Simulation summary

Calculations on a complex of O-site C and an interstitial Cu atom in low quartz (SiO2) (charge +1, spin 1, about C1 symmetry, nucleus: O with 2 Si at 1.64 to 1.68 Å and 1 Cu at 2.05 Å, 2.6 Å from the atom with the most spin) with r²SCAN on HSE06 geometries (remark: the ground state is unsure; the sign means little, as η is near 1) yield a quadrupole coupling eQVzz/h of ¹⁷O of 4.27 MHz.